First-principles data

According to optB88-vdW//r2SCAN+rVV10, the reaction Hacac → acac* + H* (by O-H scission, opening one of the surface's Si-Si bonds; Hacac = acetylacetone (enol)) on Si(100)-(2×1), with one H on each dimer atom (1.18 nm² cell) (remark: not checked against measurements) has an E(adsorbed products) − E(separated reactants), with the surface annealed of -0.75 eV.